orthorhombic HfZrSi2O8 [Amm2], at 1.5 GPa by HSE06@PBE => calculated minimum vertical band gap 4.897 eV
Mo4SSe7 [Cm], +2.4% biaxial strain in the (100) plane, other dimensions held by PBE0@PBE => calculated minimum vertical band gap 2.278 eV
zirconium(IV) molybdate, 2D sheet by HSE06@PBE => calculated minimum vertical band gap 5.193 eV
ZnSnPbCl6 [P312] by HSE03 => calculated minimum vertical band gap 2.285 eV